First-principles data

free-standing (-101) slab of monoclinic (P21/c) HfO₂ with 8 cation layers, 1 × 3 O removed and 1 × 2 N added per 35 Å² of each surface
functional: r2SCAN+rVV10
remark: not checked against measurements
surface energy (mean of both faces, relative to the crystal and free NH3 and H2O at 0 K): 4.0 J/m2
energy relative to the bulk monoclinic (P21/c) phase and free NH3 and H2O at 0 K: 1081.6 meV per cation
energy change from the bare film (per 3 O replaced by 2 N, taking up NH3 and giving off H2O, negative if favorable): 4.646 eV
magnitude of the difference between its faces' vacuum levels: 0.00 eV
change in ionisation energy from the bare film (from the bulk band edge, mean of both faces): -0.02 eV

isolated slab with 8 metal-atom layers built from bulk non-polar Pbcn Hf₀.₅Zr₀.₅O₂ in the (010) orientation, Miller indices referred to a 4.9 × 5.7 × 5.2 Å cell, alternating Hf and Zr planes, clean surface
functional: HSE06 on r2SCAN+rVV10 geometries
remark: not checked against measurements
surface energy (mean of both faces): 1.3 J/m2
energy relative to the bulk monoclinic (P21/c) phase: 350.4 meV per cation
energy of the crystal that it was cut from relative to the bulk monoclinic (P21/c) phase: 84.1 meV per cation
magnitude of the difference between its faces' vacuum levels: 0.47 eV

Pbcn SnO₂ (001) slab model (α-PbO₂ prototype, 7 cation layers, no substrate), orientation given in the axes of a 4.7 × 5.7 × 5.2 Å cell, both faces clean
functional: PBEsol on r2SCAN+rVV10 geometries
remark: not checked against measurements
surface energy (mean of both faces): 1.6 J/m2
energy relative to the bulk rutile (P42/mnm) phase: 418.1 meV per cation
energy of the crystal that it was cut from relative to the bulk rutile (P42/mnm) phase: 42.4 meV per cation
magnitude of the difference between its faces' vacuum levels: 0.00 eV

free-standing θ-Al₂O₃(100) slab (C2/m) with 8 cation layers, orientation given in the axes of a 11.8 × 2.9 × 5.6 Å cell, both faces clean
functional: HSE06 on r2SCAN+rVV10 geometries
remark: not checked against measurements
surface energy (mean of both faces): 0.7 J/m2
energy relative to the bulk α (corundum, R-3c) phase: 130.6 meV per cation
energy of the crystal that it was cut from relative to the bulk α (corundum, R-3c) phase: 44.9 meV per cation
magnitude of the difference between its faces' vacuum levels: 0.00 eV

Pbcn GeO₂ (001) slab model (α-PbO₂ prototype, 6 cation layers, no substrate), orientation given in the axes of a 4.3 × 5.3 × 4.8 Å cell, both faces clean
functional: one-shot HSE06 on r2SCAN+rVV10 orbitals and geometries
remark: not checked against measurements
surface energy (mean of both faces): 1.3 J/m2
energy relative to the bulk rutile (P42/mnm) phase: 426.9 meV per cation
energy of the crystal that it was cut from relative to the bulk rutile (P42/mnm) phase: 115 meV per cation

free-standing (011) slab of monoclinic (P21/c) ZrO₂ with 8 cation layers, +3% in-plane biaxial strain, unpassivated
functional: PBEsol on r2SCAN+rVV10 geometries
remark: not checked against measurements
surface energy (mean of both faces, relative to the equally strained crystal): 1.4 J/m2
energy relative to the bulk monoclinic (P21/c) phase without strain: 488.9 meV per cation
energy of the equally strained crystal that it was cut from relative to the bulk monoclinic (P21/c) phase without strain: 60.1 meV per cation
magnitude of the difference between its faces' vacuum levels: 0.00 eV

a free-standing (100) film of 8 cation layers cut from anatase (I41/amd) TiO2, 2×1 cell, with 2 × (O replaced by 2 F) on each face per 72 Å² cell
functional: r2SCAN on r2SCAN+rVV10 geometries
remark: not checked against measurements
surface energy (mean of both faces, relative to the crystal and free HF and H2O at 0 K): 0.0 J/m2
energy change from the bare film (per O replaced by 2 F, taking up HF and giving off H2O, negative if favorable): -1.696 eV
magnitude of the difference between its faces' vacuum levels: 0.00 eV

IrSi [Pnma], (201) slab, outer planes as cut: Ir/IrSi/IrSi/Ir at depths of 0.0/0.2/1.2/1.5 Å, axes: 5.6 × 3.3 × 6.3 Å
functional: optB88-vdW//rev-vdW-DF2
remark: not checked against measurements
surface energy (at mid-range chemical potentials): 2.7 J/m2

CoSi₂ [Fm-3m], (100) slab, outer planes as cut: Si2/Co/Si2/Co at depths of 0.0/1.3/2.7/4.0 Å
functional: rev-vdW-DF2
remark: not checked against measurements
surface energy (at mid-range chemical potentials): 2.0 J/m2
surface energy (Si-poor limit): 2.1 J/m2
surface energy (Si-rich limit): 1.9 J/m2

free-standing (100) film of 6 cation layers cut from body-centred tetragonal (P42/mnm) GaN, orientation given in the axes of a 5.5 × 5.5 × 3.2 Å cell, both faces clean
functional: r2SCAN+rVV10
remark: not checked against measurements
surface energy (mean of both faces): 1.5 J/m2
energy relative to the bulk wurtzite (P63mc) phase: 396.1 meV per cation
energy of the crystal that it was cut from relative to the bulk wurtzite (P63mc) phase: 125.9 meV per cation
magnitude of the difference between its faces' vacuum levels: 0.00 eV

CuAl₂ [I4/mcm], (301) slab, outer planes as cut: Cu/Al/Al/Cu at depths of 0.0/0.4/0.5/0.9 Å, axes: 6.0 × 6.0 × 4.9 Å
functional: rev-vdW-DF2
remark: not checked against measurements
surface energy (at mid-range chemical potentials): 1.5 J/m2
surface energy (Al-poor limit): 1.5 J/m2
surface energy (Al-rich limit): 1.5 J/m2

RuAl [Pm-3m], (5 -1 1) free surface, unreconstructed, vicinal to Al-ended (100), third lowest-energy edge termination in PBEsol at midway chemical potentials, whose least coordinated atom is Al with 7 neighbours, with 1 fewer Al atom per period than the crystal and its terraces would have
functional: LDA on rescaled PBEsol geometries
remark: not checked against measurements
surface energy (chemical potentials midway between the pure elements' limits): 2.2 J/m2

Al₃Sc, (112) slab, L12 structure, unreconstructed, vicinal to (111), lowest-energy edge termination in PBEsol at midway chemical potentials, whose least coordinated atom is Sc with 7 neighbours, with 0.33 more Sc atoms per period than the crystal and its terraces would have
functional: r2SCAN+rVV10 on rescaled PBEsol geometries
remark: not checked against measurements
surface energy (chemical potentials midway between the pure elements' limits): 1.6 J/m2

Pd₂Si [P-62m], (20-21) slab, outer planes as cut: Pd/Si/Pd/Pd2Si at depths of 0.0/0.1/0.4/0.5 Å
functional: rev-vdW-DF2
remark: not checked against measurements
surface energy (at mid-range chemical potentials): 1.6 J/m2
surface energy (Si-poor limit): 1.7 J/m2
surface energy (Si-rich limit): 1.6 J/m2

Mo3Al [Pm-3n], (210) surface, outer planes as cut: Al/Mo/AlMo4/Mo at depths of 0.0/0.6/1.1/1.7 Å
functional: r2SCAN+rVV10//rev-vdW-DF2
remark: not checked against measurements
surface energy (at mid-range chemical potentials): 3.2 J/m2

Ni2Al3 [P-3m1], (11-20) surface, axes: 4.0 × 4.0 × 4.9 Å
functional: rev-vdW-DF2
remark: not checked against measurements
surface energy: 1.8 J/m2

PtSi [Pnma], (111) slab, outer planes as cut: Pt/Pt/Si/Pt at depths of 0.0/0.3/1.1/1.4 Å, axes: 5.7 × 3.6 × 6.0 Å
functional: optB88-vdW//rev-vdW-DF2
remark: not checked against measurements
surface energy (at mid-range chemical potentials): 1.4 J/m2